DFT results

Compound  Space group  Case  Method  E_surf [J/m2]
BaSrMgAsP  Cmc21  (100) surface, ending in BaSrMgAsP over BaSrMgAsP  r2SCAN+rVV10  1.04
(100) potassium ammonozincate surface  P1̄  terminated by 3 H (out of 4 H), with a half layer of N, N, H (out of 4 H) and Zn beneath  r²SCAN  0.18
(110) BaHg surface  Pm3̄m  BaHg-terminated, with BaHg beneath  r²SCAN  0.46
(101) YbGa₂Al₂ surface  I4/mmm  terminated by a half layer of Yb, with Al beneath  r²SCAN  0.98
(100) PtSnSe surface  Pca2₁  SnSe-terminated, with 2 Pt beneath  r²SCAN  1.04
Sc5Pd4Si6  Immm  (100) surface, ending in Sc5Pd4Si6 over Sc5Pd4Si6  r²SCAN  1.97
(010) RuIrO₄ surface  Cmmm  O-terminated, with RuIrO₂ beneath  r²SCAN  1.66
(001) perovskite yttrium orthoscandate surface  -  terminated by 2 O, with O beneath  r²SCAN  1.52